DFT results

Within r2SCAN+rVV10, w-ZnS:Ca with Ca at 25% of cation sites (zero stress, single Zn36Ca12S48 SQS, lowest-energy unconstrained switching path found, 48 f.u. reversed) is found to have a transition-state volume per cation of 43.29 Å^3, a saddle-point c/a ratio of 1.562 and a calculated bandgap (at the transition state) of 2.56 eV. the decomposition of HF* to F* and H* on the (110) surface of Mo3Si, Si-terminated and precovered with 8.9 F per nm² (surface cell area 1.35 nm²) was studied in r2SCAN+rVV10//rev-vdW-DF2 (remark: the same calculation in rev-vdW-DF2 missed its lab check on clean surfaces' barriers; the surface itself rearranges), where its activation barrier relative to the adsorbed reactant equals 0.92 eV and its reverse activation barrier from the separately adsorbed products equals 1.40 eV. Within HSE06, an O atom (bonded to 2 Ga at 1.81 to 1.86 Å and 1 Zn at 1.96 Å; 4.5 Å from the defect's centre; 2.3 Å into the amorphous In3GaZn2O8 from the interface) at an O vacancy with added NH (charge 0; 1.1 Å into the amorphous In3GaZn2O8 from the interface) in a stack of a-Al2O3 on a-In3GaZn2O8 (remark: one small model of the interface) is found to have an IAO partial charge on O in the ground state of -0.90 e. Within DD-PBE0 on HSE06 geometries, Ni on Si's site in Si2N2O (space group Cmc21) (charge -1, spin 3/2, about C1 symmetry, nucleus: Ni with 1 O at 1.78 Å and 3 N at 1.87 to 1.88 Å, part of the defect and with the most spin) (remark: transition-metal guests' couplings missed their lab check; much of the isotropic part may be the PAW potential's error; the orbital term is left out, and may be large) is found to have an isotropic ⁶¹Ni hyperfine interaction of 65.8 MHz. BAs (space group F-43m) (sheared along [11-2] on (111) with all other stress components relaxed to a constant 2 GPa hydrostatic tension, stress and strain in excess of their hydrostatic values) was studied in r²SCAN (remark: not checked against measurements; another distortion may set in much earlier), where its theoretical shear strength at the first true-stress peak equals 20.8 GPa and its γ_eng at τ_peak equals 42 %. Within LDA, polar Pca2₁ Hf0.5Zr0.5O2 containing Ga on 12.5% of cation sites together with compensating O-site vacancies on 3.12% of O sites (lattice-matched to the polar phase's (111) plane under 0% biaxial strain, own minimum-energy orientation, cation disorder from a single Hf14Zr14Ga4O62 SQS) (remark: not checked against measurements) is found to have a shortest axis of the pseudocubic unit cell of 4.971 Å, an intermediate pseudocubic lattice parameter of 5.026 Å and a largest pseudocubic lattice parameter of 5.189 Å. the reaction O2* → 2 O* on Al/Cu-terminated θ-CuAl2(101) was studied in rev-vdW-DF2 (remark: it probably has a faster way to split), where its transition-state O–O bond length for the bond being broken equals 1.69 Å, its imaginary frequency of the transition state (magnitude, rigid slab) equals 375 1/cm, its Bader charge on the adsorbate in the transition state (net) equals -1.86 e and its ΔE_ZPE‡ for the forward reaction equals -0.03 eV. the gas-phase dissociative electron attachment e⁻ + VCp(OH) → VCp + OH⁻ was studied in PBE0-D3(BJ)//ωB97X-D3(BJ) (remark: not checked against measurements), where its thermodynamic energy threshold E_thr at 0 K equals 3.71 eV. Within HSE06, the Hg_{In} defect in cubic In2O3 (charge 0, spin 1/2, on the In site with 6 O at a mean 2.19 Å, about C2 symmetry, nucleus: Hg with 4 O at 2.13 to 2.25 Å, part of the defect, 2.13 Å from the atom with the most spin) (remark: the isotropic part lacks core polarization) is found to have a principal ¹⁹⁹Hg hyperfine coupling smallest in magnitude of -2396 MHz, a ¹⁹⁹Hg principal hyperfine constant A2 (middle in magnitude) of -2399 MHz and a ¹⁹⁹Hg hyperfine tensor eigenvalue of largest absolute value of -2791 MHz. Within PBEsol on r2SCAN+rVV10 geometries, a free-standing (100) film of 6 cation layers cut from antipolar orthorhombic (Pbca) Hf0.5Zr0.5O2 (indexed on a 10.0 × 5.2 × 5.1 Å cell, Hf and Zr in alternate planes, with 2 HCl taken up on each face per 27 Å² cell) (remark: not checked against measurements; the bare film is only metastable) is found to have a reaction energy per HCl taken up by the bare film (negative if exothermic) of -1.727 eV. Within transition-state theory on r2SCAN+rVV10, the reaction CH4(g) → CH3* + H* (dissociative adsorption; CH3 goes to the In rest atom and H to the In adatom) at an adatom and the nearest rest atom (bare In and bare In) on 2×2 In adatom structure of clean InN(0001) (1.30 nm² surface cell) (remark: this method missed its lab check on barriers; its electronic state is in doubt; the path was followed in a higher electronic state; the surface has already gained unpaired spins) is found to have a log10 of the rate constant in s⁻¹ from the adsorbed state at 400 °C of -0.4, a log10 of the rate constant in s⁻¹ from the adsorbed state at 550 °C of 1.7 and a log10 of the rate constant in s⁻¹ from the adsorbed state at 700 °C of 3.3. Within r2SCAN on r2SCAN+rVV10 geometries, reacted CdMe2 (split into CH3Cd (on Cu) and CH3 (on Cu)) on pristine Cu(111) (adsorption density 1.14 nm⁻²) (remark: other products may be lower) is found to have a work function with the adsorbate present of 4.57 eV. The V_{Al}-Ga_{Al} complex in θ-Al2O3 (charge -2, spin 1/2, on the Al site with 4 O at a mean 1.77 Å and the Al site with 4 O at a mean 1.77 Å, about C1 symmetry, nucleus: Al with 6 O at 1.84 to 2.05 Å, 1.89 Å from the atom with the most spin) was studied in HSE06 (remark: the isotropic part lacks core polarization), where its ²⁷Al isotropic hyperfine coupling constant equals -24.8 MHz and its axial part b of the aluminum-27 hyperfine interaction (A∥ = A_iso + 2b) equals 1.20 MHz. Within r2SCAN ΔSCF on r2SCAN+rVV10 geometries, an F atom (bonded to C; F-C 1.37 Å; one of 4 alike) of intact adsorbed hexafluorobutadiene on bare Ge(100) slab with p(2×2) dimer buckling (adsorption density 0.78 nm⁻²) (remark: not checked against measurements) is found to have a core-level F 1s binding-energy shift relative to F bonded to C in gaseous C4F6, F-C 1.31 Å of -3.64 eV, an initial-state part of the F 1s shift (relative to F bonded to C in gaseous C4F6, F-C 1.31 Å) of -1.58 eV and a final-state (screening) part of the F 1s shift (relative to F bonded to C in gaseous C4F6, F-C 1.31 Å) of -2.06 eV. the elementary step Si3H8(ads) + F(ads) → SiH3SiH2SiH2(ads) + HF(ads) on Si-terminated TaSi2(10-12) at a precoverage of 15.7 F nm⁻² (surface cell area 1.53 nm²) was studied in rev-vdW-DF2 (remark: this method missed its lab check on clean surfaces' barriers; the surface itself rearranges; the layer rearranges into a lower form than its reference; an adsorbed state may be short-lived; it may split as it lands; the layer rearranges into a higher form than its reference, and a lower one may exist; the layer has a lower arrangement that the search missed; the barrier may be far too high, as the path may not begin at the reactant's lowest pose; the search may have missed a lower arrangement of the layer; may include a further rebuilding of the surface), where its transition-state energy relative to the separately adsorbed reactants equals 3.45 eV. An ordered monolayer of the sulfonic acid C10H5F17O3S (R-SO3H → RSO3* + H*, R = 1H,1H,2H,2H-perfluorodecyl, H* on a surface anion) on bare hexagonal La2O3(0001) was studied in r2SCAN+rVV10 on rev-vdW-DF2 geometries (remark: this kind of calculation missed its lab check; at one density or more, includes a rearrangement of the surface), where its surface coverage that minimizes the energy per molecule (out of 2.49, 2.99 and 3.74) equals 3.74 molecules/nm². The Os_{Sn} defect in rutile SnO2 (charge +1, spin 3/2, about D2h symmetry, nucleus: Os with 6 O at 1.96 to 1.98 Å, part of the defect and with the most spin) was studied in DD-PBE0 on HSE06 geometries (remark: transition-metal guests' couplings missed their lab check; much of the isotropic part may be the PAW potential's error; the PAW potential made test molecules' isotropic parts too large; the orbital term is left out, and may be large; the isotropic part lacks core polarization), where its isotropic part of the ¹⁸⁹Os hyperfine tensor equals -329 MHz. Within transition-state theory on r2SCAN+rVV10, the reaction P(SiH3)3(g) → P(SiH3)2* + SiH3* (dissociative adsorption) at the two atoms of one dimer (bare Si and bare Si) on (001)-oriented Si with an otherwise Cl-saturated 2×1 surface reconstruction (2.36 nm² supercell) (remark: this method missed its lab check on barriers) is found to have a log10(r/s⁻¹) per free site from the gas at 1 Torr and 600 °C of 4.2, a log10(r/s⁻¹) per free site from the gas at 1 Torr and 800 °C of 3.2, a log10(r/s⁻¹) per free site from the gas at 1 Torr and 1000 °C of 2.6, a log10 of the rate constant (s⁻¹) for reaction from the adsorbed state at 400 °C of 10.3, a log10 of the rate constant (s⁻¹) for reaction from the adsorbed state at 600 °C of 10.8 and a log10 of the rate constant (s⁻¹) for reaction from the adsorbed state at 800 °C of 11.1. Within HISS, the H_{i}-As_{Si} complex in 4H-SiC (Si(h) site, total magnetization 0 μ_B (q = +2) and 1 μ_B (q = +1), metastable structure at q = +1) (remark: one charge is never the lowest (negative U); the pair isn't bound at some charges; one vibration describes it poorly; such values missed their lab check) is found to have a HR factor, q = +2, starting at the q = +1 geometry of 22, an effective phonon energy ħΩ in charge state +2, along the +2/+1 configuration coordinate of 137 meV and an effective phonon energy ħΩ in charge state +1, along the +2/+1 configuration coordinate of 79 meV. Within ωB97X-D3(BJ), the gas-phase protolysis MoO2F2 + (CH3)2NNH2 → MoO2(CH3N(CH3)NH)F + HF is found to have a Δ‡S at 298 K and 1 bar (singlet PES, referenced to separated reactants) of -187.8 J/(mol K) and a zero-point vibrational energy contribution to the enthalpy of activation from separated reactants along the singlet path of -4.1 kJ mol⁻¹. Within PBEsol, a single silver atom on the (100) face of iridium (remark: the same calculation in r2SCAN+rVV10 missed its lab check on barriers) is found to have an adatom migration barrier for hopping in the most favorable direction of 0.536 eV. Within LAK on r2SCAN geometries, an O atom (bonded to 1 Ga and 2 Zn at 1.80 to 1.92 Å) in amorphous In-Ga-Zn-O (In:Ga:Zn = 3:2:1) (pristine, quenched model 5) (remark: such values missed their lab check; a learned potential made the glass) is found to have a C_Q(¹⁷O) of 4.95 MHz. Within r2SCAN-D4//ωB97X-D3(BJ), the gas-phase ion-pair formation e⁻ + CoCp(C2Me2) → Co(C2Me2)⁺ + Cp⁻ + e⁻ (C2Me2: 2-butyne) (remark: not checked against measurements; a ground state's spin is unsure) is found to have a thermodynamic energy threshold E_thr at 0 K of 8.40 eV. Within RPBE on r2SCAN+rVV10 geometries, lone scandium atom on a free-standing one-layer 1T-PtS2 membrane with one missing S atom in the top face (remark: the same calculation in r2SCAN+rVV10 missed its lab check) is found to have an energy of the transition state for crossing the sheet, with the free atom as zero of -3.17 eV and an energy at the top of the pass-through path measured from the adatom state on the pristine monolayer of 0.48 eV. Within RPBE//r2SCAN+rVV10, the ligand transfer F* + HBr → Br* + HF, which hands Br to a top La atom (originally bonded to 9 F) on LaF3(0001) slab (1.33 nm² surface cell) (remark: not checked against measurements) is found to have a relative energy of the most stable bound configuration found, referenced to the separated reactants of -0.35 eV and a ΔE from the most strongly bound state found to the isolated products of 0.39 eV. Vacancy-mediated Zr diffusion in Ni2Si (space group Pnma) (at a Ni lattice site with a paired Ni vacancy, cell axes ordered b < a < c) was studied in r²SCAN (remark: this method missed its lab check; an upper bound), where its Ea for diffusion at constant cv equals 1.38 eV. An O atom (bonded to 2 Ga and 2 Zn; to 2 Ga and 1 Zn without the defect; 3.11 Å from the defect) at interstitial H (charge -1; as a hydroxyl; nearest metals Zn at 2.2 Å, Zn at 2.4 Å, Ga at 2.5 Å, Ga at 3.0 Å and Ga at 3.0 Å) in amorphous gallium-zinc oxide (1:1 Ga:Zn) was studied in LAK on r2SCAN geometries (remark: such values missed their lab check; a learned potential made the glass; metals trap two of the electrons; includes a lasting rearrangement of the glass), where its C_Q(¹⁷O) equals -2.98 MHz. One impact of a neutral 25 eV Ar atom on bare Mo(110) (incident along the normal, aimed at a point 0.1 Å from the highest Mo atom, on a line that passes 0.10 Å from Mo at the top and 1.47 Å from Mo 2.1 Å below the top, slab at 0 K, depths below the host's highest atom, negative above it) was studied in r2SCAN molecular dynamics (remark: one trajectory, not a mean), where its ΔPE at 41.7 fs equals 4.91 eV, its ΔPE at 53.7 fs equals 9.13 eV, its ΔPE at 65.3 fs equals 8.05 eV, its ΔPE at 76.8 fs equals 10.30 eV, its ΔPE at 120.3 fs equals 14.58 eV and its ΔPE at 330.8 fs equals 8.83 eV. Within transition-state theory with Eckart tunneling on ωB97M-V//ωB97X-D3(BJ), the gas-phase reaction Hf(CH3O)(MeCp)2(CH3) + SiH3OSiOSiH3 → Hf(Si(CH3)(OSiH3)2)(CH3O)(MeCp)2 (second reactant: a molecular model of a twofold Si, which is a silylene; surface modeled: silica) (remark: not checked against measurements; overstated, as the saddle lies below the reactants) is found to have a log10 of the high-pressure-limit rate constant (cm³ molecule⁻¹ s⁻¹) at 100 °C of -16.1, a log10 of the high-pressure-limit rate constant (cm³ molecule⁻¹ s⁻¹) at 200 °C of -16.3, a log10 of the high-pressure-limit rate constant (cm³ molecule⁻¹ s⁻¹) at 300 °C of -16.4 and a log10 of the high-pressure-limit rate constant (cm³ molecule⁻¹ s⁻¹) at 400 °C of -16.4. Within ωB97X-D3(BJ), the gas-phase abstraction TS connecting the reactants Ta(CH3)3Cl2 + CH3 to the products Ta(CH3)3Cl + CH3Cl (doublet PES) is found to have an interatomic distance R(Ta-Cl) of the cleaving bond of 2.37 Å, a MBO of the breaking Ta–Cl bond of 0.92, a d(C–Cl) of the forming bond of 2.10 Å and a MBO of the forming C–Cl bond of 0.49. Within DD-RSH-CAM, W on Sb's site in stibnite Sb2S3 (space group Pnma) (on the 4c site with 5 S neighbours at a mean 2.70 Å) is found to have a closest tungsten–sulfur distance, charge state +3 of 2.24 Å, a Δr(W) from the lattice site, q = +3 of 0.30 Å, a closest tungsten–sulfur distance, charge state +2 of 2.34 Å, a Δr(W) from the lattice site, q = +2 of 0.31 Å, a closest tungsten–sulfur distance, charge state +1 of 2.38 Å and a Δr(W) from the lattice site, q = +1 of 0.25 Å. The Li_{Ga}-Fe_{Ga} complex in monoclinic Ga2O3 (charge -2, spin 5/2, on the Ga site with 6 O at a mean 2.00 Å and the Ga site with 6 O at a mean 2.00 Å, about C1 symmetry, nucleus: O with 3 Ga at 1.85 to 2.11 Å and 1 Fe at 2.08 Å, 2.08 Å from the atom with the most spin) was studied in HSE06, where its atomic p spin population ρp (PAW sphere) equals 0.062 electrons.